1. wurtzite CdSe: revPBE+D3 (remark: the highest of several in any direction) longitudinal-optical (LO) phonon frequency at the Brillouin zone center 205 1/cm [measured: zone-centre LO phonon 211 cm⁻¹ (wurtzite, single crystal, A1)]
2. Ta3N5 (Cmcm): PBE0 (remark: the highest of several in any direction) longitudinal-optical (LO) phonon frequency at the Brillouin zone center 982 1/cm
3. perovskite F$_3$KMg (Pm$\bar{3}$m): r2SCANh (remark: the highest of several) longitudinal-optical (LO) phonon frequency at the Brillouin zone center 572 1/cm
4. Na$_2$Ti$_3$O$_7$ (sodium titanium oxide) (P2$_1$/m): B3LYP (remark: the highest of several in any direction) longitudinal-optical (LO) phonon frequency at the Brillouin zone center 955 1/cm
5. pyrophanite (MnO$_3$Ti): PBE (remark: the highest of several in any direction) longitudinal-optical (LO) phonon frequency at the Brillouin zone center 655 1/cm
6. cubic double perovskite Ba$_2$MgO$_6$W: HSE06 (remark: the highest of several) longitudinal-optical (LO) phonon frequency at the Brillouin zone center 713 1/cm
7. brucite H$_2$MgO$_2$ (P$\bar{3}$m1): r2SCAN+D3 (remark: the highest of several in any direction) longitudinal-optical (LO) phonon frequency at the Brillouin zone center 3860 1/cm
8. tausonite (O$_3$SrTi): revPBE (remark: the highest of several) longitudinal-optical (LO) phonon frequency at the Brillouin zone center 711 1/cm
9. GeLi$_2$O$_3$ (Cmc2$_1$): r2SCAN+D3 (remark: the highest of several in any direction) longitudinal-optical (LO) phonon frequency at the Brillouin zone center 911 1/cm
10. InTe (indium telluride) (Fm$\bar{3}$m): r2SCAN0 (remark: the same as its TO mode, since it is a metal in this method) longitudinal-optical (LO) phonon frequency at the Brillouin zone center 80.0 1/cm
11. zircon-type LuVO4 (I41/amd): PBE+D3 (remark: the highest of several in any direction) longitudinal-optical (LO) phonon frequency at the Brillouin zone center 944 1/cm
12. NaNO2 (Imm2): LDA (remark: the highest of several in any direction) longitudinal-optical (LO) phonon frequency at the Brillouin zone center 1405 1/cm